{"formula": "ordered Mg₀.₁₂₅Zn₀.₈₇₅Se", "sg": "No. 216", "case": "Gd(Zn) center, an ordered alloy, on the 4b site with 4 Se neighbours at a mean 2.47 Å", "xc": "HSE06", "remark": "this method missed its lab check", "highest stable charge [e]": 1, "lowest stable charge [e]": 0.00}
{"formula": "HfSiO₄ with an amorphous structure", "case": "reaction Si-O + HCl → Si-Cl + H-O of one molecule with one Si-O bond, at one 1.57 Å bond picked for a low transition state, with the attacked Si bonded to 4 O, and the leaving O to 1 Si and 1 Hf at an angle of 163° to the bond", "xc": "PBE0-D3(BJ) on r2SCAN+rVV10 geometries", "remark": "a learned potential made the glass; the molecule splits at another bond first; the attacked bond doesn't fully break", "calculated gap of the cell at Γ (in the product) [eV]": 6.18}
{"formula": "magnesium aluminum oxide spinel", "sg": "No. 227", "case": "K(Al) center", "xc": "HSE06", "remark": "a charge may not be stable; the host's gap may be too narrow", "transition level above valence band (+2/+1) [eV]": 0.11, "transition level below conduction band (+2/+1) [eV]": 7.07}
{"formula": "hydroxylated α-Al₂O₃(0001) surface with 15.3 nm⁻² of bridging OH", "case": "reaction O-H* + Ga(NMe2)3 → O-Ga(NMe2)2* + HNMe2 (first ligand exchange), 1.37 nm² cell", "xc": "RPBE//r2SCAN+rVV10", "remark": "r2SCAN+rVV10 missed its lab check on barriers; a lower path may exist", "activation barrier (from the adsorbed state) [eV]": 0.64, "transition-state energy (relative to the separated reactants) [eV]": 1.19}